DFT results

| compound | symmetry | system | theory | remark | result | experiment |
|---|---|---|---|---|---|---|
| CoAg2Cu2 | R3m | under biaxial strain of +0.5% in the (0001) plane | MACE-MPA-0 (machine-learned potential) | - | volume 14.5 Å³/atom | - |
| CdHgSTe | R3m | - | PET-OMAD-S (machine-learned potential) | - | elastic constant C44 9.47 GPa; Poisson's ratio (Hill average) 0.373; longitudinal speed of sound in a polycrystal 3.078 km/s; transverse speed of sound in a polycrystal 1.384 km/s; elastic Debye temperature 150.2 K | - |
| L12 Pt3In | Pm-3m | -0.8% biaxial strain in the (111) plane | DFT-PBE | - | density of states at the Fermi level 0.845 states/eV per atom; mean Fermi velocity 3.753 10⁵ m/s; energy relative to the unstrained cell 2.292 meV/atom; mean in-plane stress, positive in tension -2.832 GPa | - |
| CSi7 | Cm | under biaxial strain of +1.5% in the (001) plane, other dimensions fixed | PET-OMat-S (machine-learned potential) | - | energy relative to the unstrained cell 5.786 meV/atom; mean in-plane stress, positive in tension 3.430 GPa | - |
| rhombohedral BiAlO3 | - | uniaxially strained by -2.4% along [0001] | GLLB-SC | doubtful: the k-points may have missed a band edge, or a crossing of bands | calculated band gap 4.94 eV | - |
| ordered Sn0.375Si0.125Ge0.5 | Amm2 | uniaxially strained by +0.8% along [001] | PBE+SOC | - | density of states within about 0.2 eV of the Fermi level 0.091 states/eV per atom | - |
| Y4SbO4Cl | C2/m | - | DFT-PBE | - | mean distance from the Sb site to its 4 nearest neighbours 3.235 Å | - |
| Ni20Ga3B6 | Fm-3m | - | DFT-PBE | - | formation energy -0.33 eV/atom | - |
| GeBiSbTe4 | R-3m | - | HSE03 | - | calculated smallest direct gap 0.656 eV | band gap = 0.2 eV (trigonal) |
| ordered Sn0.5Si0.5 | Pmma | - | GFN1-xTB (tight binding) | - | volume 27.2 Å³/atom | - |
| ordered Ge0.5Sn0.5S0.5Te0.5 | P4/mmm | at 1 gigapascals | MACE-MPA-0 (machine-learned potential) | - | volume 25.9 Å³/atom | - |
| InAl2As3 | I-4m2 | - | DFT-PBEsol | - | formation energy -0.34 eV/atom | - |